1. caledonite Pb$_5$Cu$_2$(CO$_3$)(SO$_4$)$_3$(OH)$_6$: DFT-HSE06 theoretical band gap 4.35 eV
2. ErSc2In3Se6 (C2/m): DFT-HSE06 (remark: 4f levels left out) theoretical band gap 0.68 eV